Simulation summary

monoclinic hafnium(IV) oxide, N at the O position next to a H interstitial defect (N_O–Hᵢ), charge 0, at a 3-fold site of O, C1 symmetry, local vibrational mode: the highest of 2, mainly a stretch of N-H by r2SCAN -> isotope shift of the harmonic wavenumber (D in place of the defect's H) -918.6 cm-1, harmonic H/D wavenumber ratio (D in place of the defect's H) 1.372, isotope shift of the harmonic wavenumber (¹⁵N in place of ¹⁴N at the defect's N) -6.8 cm-1
4H-carborundum, Si antisite on the C site next to an O interstitial defect (Si_C–Oᵢ), 4H polytype, charge +2, C1 symmetry, local vibrational mode: the 3rd highest of 5, in a phonon gap by r2SCAN (remark: its lab check passed, but had no case like this) -> isotope shift of the harmonic wavenumber (¹⁸O in place of ¹⁶O at the defect's O) -0.9 cm-1, isotope shift of the harmonic wavenumber (³⁰Si in place of ²⁸Si at the defect's Si) -4.4 cm-1
β-trisilicon tetranitride (space group P6₃/m), C at the Si position next to a H interstitial defect (C_Si–Hᵢ), charge +1, C1 symmetry, local vibrational mode: the 4th highest of 5, shared by the defect's C and H by r2SCAN -> isotope shift of the harmonic wavenumber (¹³C in place of ¹²C at the defect's C) -22.2 cm-1
α-quartz silicon(IV) oxide (space group P3₂21), Mg at the Si position next to N at the O position (Mg_Si–N_O), charge +2, C1 symmetry, local vibrational mode: the only one, mainly a stretch of O-N by r2SCAN (remark: its lab check passed, but had no case like this; may lie within the host's longitudinal optical band) -> isotope shift of the harmonic wavenumber (¹⁵N in place of ¹⁴N at the defect's N) -18.3 cm-1, isotope shift of the harmonic wavenumber (¹⁸O in place of ¹⁶O at an O 1.28 Å from the defect's N) -26.2 cm-1
wurtzite GaN (space group P63mc), N on Ga's site, charge +1, C3v symmetry, local vibrational mode: the 2nd highest of 5, mainly a stretch of N-N, degenerate, in a phonon gap by r2SCAN (remark: its lab check passed, but had no case like this) -> isotope shift of the harmonic wavenumber (¹⁵N in place of ¹⁴N at the defect's N) -2.8 cm-1, isotope shift of the harmonic wavenumber (¹⁵N in place of ¹⁴N at an N 1.51 Å from the defect's N) -6.1 cm-1
InGaZnO₄ (indium gallium zinc oxide) (space group P2/m), Si at the Ga position next to Si at the Ga position (Si_Ga–Si_Ga), Ga and Zn ordered in rows, charge +2, Ci but nearly C2h symmetry, local vibrational mode: the 4th highest of 8 by r2SCAN (remark: its lab check passed, but had no case like this) -> isotope shift of the harmonic wavenumber (³⁰Si in place of ²⁸Si at both of the defect's Si) -9.2 cm-1
monoclinic zirconium(IV) oxide, Si at the Zr position next to a H interstitial defect (Si_Zr–Hᵢ), charge +1, C1 symmetry, local vibrational mode: the 5th highest of 6, mainly a stretch of O-Si by r2SCAN (remark: its lab check passed, but had no case like this) -> isotope shift of the harmonic wavenumber (³⁰Si in place of ²⁸Si at the defect's Si) -11.5 cm-1, isotope shift of the harmonic wavenumber (¹⁸O in place of ¹⁶O at an O 1.65 Å from the defect's Si) -18.7 cm-1
diamond cubic elemental silicon (space group Fd3̄m), N-vacancy complex (N_Si–V_Si), charge 0, Cs symmetry, local vibrational mode: the highest of 2 by r2SCAN -> isotope shift of the harmonic wavenumber (¹⁵N in place of ¹⁴N at the defect's N) -17.8 cm-1
alpha-aluminum(III) oxide (space group R3̄c), Cl at the O position next to a H interstitial defect (Cl_O–Hᵢ), charge +2, C1 symmetry, local vibrational mode: the 3rd highest of 3, a bend or wag of H across its bond to O by r2SCAN -> isotope shift of the harmonic wavenumber (¹⁸O in place of ¹⁶O at an O 0.99 Å from the defect's H) -3.4 cm-1
MgO (magnesium monoxide) (space group Fm3̄m), H interstitial defect (Hᵢ), charge +1, C3v symmetry, local vibrational mode: the 2nd highest of 2, a bend or wag of H across its bond to O, 2-fold degenerate by r2SCAN -> isotope shift of the harmonic wavenumber (D in place of the defect's H) -290.8 cm-1, harmonic H/D wavenumber ratio (D in place of the defect's H) 1.352
wurtzite AlN (space group P63mc), interstitial H next to interstitial H, charge 0, C3v symmetry, local vibrational mode: the 2nd highest of 3, a rattling of H2 mixed with its rotation, which is far from harmonic, 2-fold degenerate by r2SCAN -> isotope shift of the harmonic wavenumber (D in place of H at both of the defect's H) -352.6 cm-1, harmonic H/D wavenumber ratio (D in place of H at both of the defect's H) 1.373